NiPt [P-6m2], (11-20) surface, 5.4 Å film by AM05 -> density of states N(E) averaged over approximately EF ± 0.2 eV 1.942 states/eV per atom, spin polarization near the Fermi level -64.43 %, largest on-site spin moment 0.858 μ_B
ZrP2 [Pnma], (010) surface, 7.0 Å film by PBEsol -> density of states N(E) averaged over approximately EF ± 0.2 eV 0.285 states/eV per atom
rocksalt titanium nitride, (110) surface plane, 10.4 Å film by WC -> density of states N(E) averaged over approximately EF ± 0.2 eV 0.442 states/eV per atom
NiPd [R-3m, No. 166], (11-20) surface plane, 5.4 Å film by PBEsol -> density of states N(E) averaged over approximately EF ± 0.2 eV 1.879 states/eV per atom, spin polarization near the Fermi level -84.39 %, largest on-site spin moment 0.955 μ_B